Computed values

r2SCAN with a full core hole predicts that an O atom (neighbours Ga at 1.89 Å (which has 4 O), Zn at 1.96 Å (4 O), Zn at 1.99 Å (4 O), Zn at 2.00 Å (4 O)) in glassy InGaZnO$_{4}$ (melt-quench model no. 6, without defects, 1 eV smearing, energy calibration from the experimental ZnO peak position) (remark: not checked against measurements; a learned potential made the glass) has a X-ray absorption cross-section σ at O K-edge peak 1 of 2 of 1.36 Mb and an oxygen K-edge photoabsorption cross section at peak 2 of 2 of 0.47 Mb.
r2SCAN with a full core hole predicts that an O atom (neighbours Ga at 1.87 Å (which has 4 O), Ga at 1.91 Å (4 O), In at 2.22 Å (6 O), In at 2.46 Å (6 O); 2.22 Å from the defect) at an O vacancy (charge +2; the missing O was bonded to 1 In and 2 Ga; nearest metals Ga at 2.0 Å, In at 2.1 Å, Ga at 2.3 Å, Zn at 2.7 Å and In at 3.4 Å) in amorphous In-Ga-Zn oxide (In:Ga:Zn = 3:1:1) (1 eV broadening, energy scale calibrated to ZnO's measured peak) (remark: not checked against measurements; a learned potential made the glass) has a X-ray absorption cross-section σ at O K-edge peak 1 of 2 of 1.43 Mb and an oxygen K-edge photoabsorption cross section at peak 2 of 2 of 0.93 Mb.
r2SCAN with a full core hole predicts that an O atom (neighbours Zn at 1.94 Å (which has 4 O), In at 2.07 Å (5 O), In at 2.19 Å (6 O), Ga at 2.32 Å (5 O)) in amorphous 2:1:1 indium-gallium-zinc oxide (melt-quench model no. 1, without defects, 1 eV smearing, energy calibration from the experimental ZnO peak position) (remark: not checked against measurements; a learned potential made the glass) has a X-ray absorption cross-section σ at O K-edge peak 1 of 4 of 0.98 Mb, an oxygen K-edge photoabsorption cross section at peak 2 of 4 of 0.68 Mb, a maximum cross-section of the 3rd of 4 peaks in the O K-edge absorption spectrum of 0.75 Mb and an O K-edge XAS peak cross-section (peak 4 of 4) of 0.65 Mb.
r2SCAN with half a core hole gives an O atom (neighbours In at 2.09 Å (which has 5 O), In at 2.15 Å (6 O), In at 2.24 Å (6 O)) in amorphous 2:1:2 indium-gallium-zinc oxide (melt-quench model no. 3, without defects, 1 eV smearing, energy calibration from the experimental ZnO peak position) (remark: not checked against measurements; a learned potential made the glass) a X-ray absorption cross-section σ at O K-edge peak 1 of 2 of 0.74 Mb and an oxygen K-edge photoabsorption cross section at peak 2 of 2 of 1.27 Mb.
r2SCAN with a full core hole predicts that an O atom (neighbours In at 2.04 Å (which has 6 O), In at 2.14 Å (5 O), In at 2.15 Å (7 O); 3.4 Å from the defect) at an O vacancy (charge 0; the missing O was bonded to 1 In and 2 Ga; nearest metals Ga at 1.4 Å, Ga at 1.6 Å, In at 2.6 Å, In at 3.8 Å and In at 3.9 Å) in a-InGaO (In:Ga = 1:1) (spectral broadening 1 eV, measured ZnO peak used as the energy calibration standard) (remark: not checked against measurements; a learned potential made the glass) has a X-ray absorption cross-section σ at O K-edge peak 1 of 5 of 1.23 Mb, an oxygen K-edge photoabsorption cross section at peak 2 of 5 of 0.69 Mb, a maximum cross-section of the 3rd of 5 peaks in the O K-edge absorption spectrum of 0.76 Mb, an O K-edge XAS peak cross-section (peak 4 of 5) of 0.47 Mb and an O K-edge XAS peak cross-section (peak 5 of 5) of 0.36 Mb.
r2SCAN with a full core hole gives an O atom (neighbours Ga at 1.84 Å (which has 4 O), Ga at 1.89 Å (5 O), Zn at 1.92 Å (5 O)) in amorphous 1:1:2 indium-gallium-zinc oxide (melt-quench model no. 2, without defects, 1 eV smearing, energy calibration from the experimental ZnO peak position) (remark: not checked against measurements; a learned potential made the glass) a X-ray absorption cross-section σ at O K-edge peak 1 of 3 of 1.04 Mb, an oxygen K-edge photoabsorption cross section at peak 2 of 3 of 1.25 Mb and a maximum cross-section of the 3rd of 3 peaks in the O K-edge absorption spectrum of 0.37 Mb.
r2SCAN with a full core hole gives an O atom (neighbours Ga at 1.85 Å (which has 4 O), Zn at 1.94 Å (4 O), Zn at 1.99 Å (5 O)) in amorphous In-Ga-Zn oxide (In:Ga:Zn = 5:1:6) (defect-free, quenched sample 2, 1 eV broadening, energy scale calibrated to ZnO's measured peak) (remark: not checked against measurements; a learned potential made the glass) a X-ray absorption cross-section σ at O K-edge peak 1 of 2 of 1.46 Mb and an oxygen K-edge photoabsorption cross section at peak 2 of 2 of 0.73 Mb.
LAK with a full core hole on r2SCAN geometries predicts that an O atom (neighbours In at 2.06 Å (which has 6 O), In at 2.06 Å (6 O), In at 2.10 Å (6 O)) in glassy In$_{2}$O$_{3}$ (melt-quench model no. 3, without defects, 1 eV smearing, energy calibration from the experimental ZnO peak position) (remark: not checked against measurements; a learned potential made the glass) has a X-ray absorption cross-section σ at O K-edge peak 1 of 2 of 0.83 Mb and an oxygen K-edge photoabsorption cross section at peak 2 of 2 of 0.74 Mb.
r2SCAN with half a core hole predicts that an O atom (neighbours Ga at 1.79 Å (which has 4 O), Ga at 1.79 Å (4 O)) in amorphous Ga2O3 (defect-free, quenched sample 2, 1 eV broadening, energy scale calibrated to ZnO's measured peak) (remark: not checked against measurements; a learned potential made the glass) has a X-ray absorption cross-section σ at O K-edge peak 1 of 4 of 1.29 Mb, an oxygen K-edge photoabsorption cross section at peak 2 of 4 of 0.82 Mb, a maximum cross-section of the 3rd of 4 peaks in the O K-edge absorption spectrum of 0.71 Mb and an O K-edge XAS peak cross-section (peak 4 of 4) of 0.56 Mb.
r2SCAN with a full core hole gives an O atom (neighbours Ga at 1.87 Å (which has 4 O), In at 2.11 Å (5 O), In at 2.22 Å (6 O), In at 2.58 Å (4 O); 2.07 Å from the defect) at an O vacancy (charge 0; the missing O was bonded to 3 In and 1 Ga; nearest metals In at 1.3 Å, Ga at 2.0 Å, In at 2.4 Å, In at 2.5 Å and Zn at 3.1 Å) in amorphous In-Ga-Zn oxide (In:Ga:Zn = 1:2:1) (1 eV broadening, energy scale calibrated to ZnO's measured peak) (remark: not checked against measurements; a learned potential made the glass) a X-ray absorption cross-section σ at O K-edge peak 1 of 3 of 1.26 Mb, an oxygen K-edge photoabsorption cross section at peak 2 of 3 of 0.63 Mb and a maximum cross-section of the 3rd of 3 peaks in the O K-edge absorption spectrum of 0.78 Mb.
r2SCAN with half a core hole predicts that an O atom (neighbours Ga at 1.82 Å (which has 4 O), Zn at 1.95 Å (5 O), Zn at 2.00 Å (4 O)) in amorphous 5:1:3 indium-gallium-zinc oxide (melt-quench model no. 4, without defects, 1 eV smearing, energy calibration from the experimental ZnO peak position) (remark: not checked against measurements; a learned potential made the glass) has a X-ray absorption cross-section σ at O K-edge peak 1 of 3 of 0.75 Mb, an oxygen K-edge photoabsorption cross section at peak 2 of 3 of 1.14 Mb and a maximum cross-section of the 3rd of 3 peaks in the O K-edge absorption spectrum of 0.59 Mb.
r2SCAN with a full core hole gives an O atom (neighbours Ga at 1.83 Å (which has 4 O), Zn at 2.00 Å (4 O), Ga at 2.07 Å (5 O), Zn at 2.07 Å (5 O)) in amorphous 1:1:4 indium-gallium-zinc oxide (sample from quench run 2, no defects, structurally rearranged to lower energy, line broadening of 1 eV, absolute energy scale set by the measured peak of ZnO) (remark: not checked against measurements; a learned potential made the glass) a X-ray absorption cross-section σ at O K-edge peak 1 of 2 of 1.24 Mb and an oxygen K-edge photoabsorption cross section at peak 2 of 2 of 0.77 Mb.
r2SCAN with a full core hole gives an O atom (neighbours In at 2.05 Å (which has 6 O), In at 2.11 Å (5 O), In at 2.20 Å (6 O)) in amorphous 3:1:2 indium-gallium-zinc oxide (melt-quench model no. 3, without defects, 1 eV smearing, energy calibration from the experimental ZnO peak position) (remark: not checked against measurements; a learned potential made the glass) a X-ray absorption cross-section σ at O K-edge peak 1 of 3 of 1.13 Mb, an oxygen K-edge photoabsorption cross section at peak 2 of 3 of 0.74 Mb and a maximum cross-section of the 3rd of 3 peaks in the O K-edge absorption spectrum of 0.64 Mb.
LAK with a full core hole on r2SCAN geometries predicts that an O atom (neighbours In at 2.04 Å (which has 6 O), In at 2.10 Å (6 O), In at 2.11 Å (6 O)) in a-InGaO (In:Ga = 3:1) (melt-quench model no. 3, without defects, 1 eV smearing, energy calibration from the experimental ZnO peak position) (remark: not checked against measurements; a learned potential made the glass) has a X-ray absorption cross-section σ at O K-edge peak 1 of 2 of 0.78 Mb and an oxygen K-edge photoabsorption cross section at peak 2 of 2 of 0.65 Mb.
LAK with a full core hole on r2SCAN geometries gives an O atom (neighbours Zn at 1.97 Å (which has 4 O), In at 2.17 Å (5 O), In at 2.25 Å (6 O), In at 2.33 Å (6 O)) in amorphous 4:1:1 indium-gallium-zinc oxide (melt-quench model no. 1, without defects, 1 eV smearing, energy calibration from the experimental ZnO peak position) (remark: not checked against measurements; a learned potential made the glass) a X-ray absorption cross-section σ at O K-edge peak 1 of 4 of 1.01 Mb, an oxygen K-edge photoabsorption cross section at peak 2 of 4 of 0.85 Mb, a maximum cross-section of the 3rd of 4 peaks in the O K-edge absorption spectrum of 0.51 Mb and an O K-edge XAS peak cross-section (peak 4 of 4) of 0.38 Mb.
LAK with a full core hole on r2SCAN geometries gives an O atom (neighbours Zn at 1.98 Å (which has 4 O), Zn at 1.99 Å (4 O), Zn at 2.06 Å (3 O), In at 2.10 Å (5 O); 2.74 Å from the defect) at an O vacancy (charge 0; the missing O was bonded to 2 In and 2 Zn; nearest metals Zn at 1.6 Å, Zn at 1.8 Å, In at 1.9 Å, In at 2.8 Å and Zn at 2.9 Å) in a-InZnO (In:Zn = 1:3) (spectral broadening 1 eV, measured ZnO peak used as the energy calibration standard) (remark: not checked against measurements; a learned potential made the glass) a X-ray absorption cross-section σ at O K-edge peak 1 of 3 of 0.83 Mb, an oxygen K-edge photoabsorption cross section at peak 2 of 3 of 0.76 Mb and a maximum cross-section of the 3rd of 3 peaks in the O K-edge absorption spectrum of 0.34 Mb.
r2SCAN with half a core hole predicts that an O atom (neighbours Ga at 1.85 Å (which has 4 O), Ga at 1.94 Å (4 O), Ga at 1.98 Å (4 O); 2.43 Å from the defect) at an O vacancy (charge +2; the missing O was bonded to 2 In and 1 Ga; nearest metals Ga at 2.0 Å, Ga at 2.4 Å, In at 2.4 Å, In at 3.0 Å and Ga at 3.0 Å) in amorphous 1:3:2 indium-gallium-zinc oxide (spectral broadening 1 eV, measured ZnO peak used as the energy calibration standard) (remark: not checked against measurements; a learned potential made the glass; includes a lasting rearrangement of the glass) has a X-ray absorption cross-section σ at O K-edge peak 1 of 2 of 1.39 Mb and an oxygen K-edge photoabsorption cross section at peak 2 of 2 of 0.40 Mb.
r2SCAN with a full core hole gives an O atom (neighbours In at 2.10 Å (which has 6 O), In at 2.18 Å (5 O), In at 2.20 Å (6 O), In at 2.22 Å (6 O)) in a-InZnO (In:Zn = 1:1) (melt-quench model no. 1, without defects, 1 eV smearing, energy calibration from the experimental ZnO peak position) (remark: not checked against measurements; a learned potential made the glass) a X-ray absorption cross-section σ at O K-edge peak 1 of 2 of 0.88 Mb and an oxygen K-edge photoabsorption cross section at peak 2 of 2 of 1.05 Mb.